{"formula": "Ca3SeS2", "sg": "P-3m1, No. 164", "case": "600 K", "xc": "r²SCAN", "median free path (heat carriers) [nm]": 12, "median speed (heat carriers) [km/s]": 2.7, "median lifetime (heat carriers) [ps]": 4.5}
{"formula": "Fe2Se3O9", "sg": "P63/m, No. 176", "case": "300 K", "xc": "r²SCAN+U", "median free path (heat carriers) [nm]": 34, "median speed (heat carriers) [km/s]": 2.3, "median lifetime (heat carriers) [ps]": 12}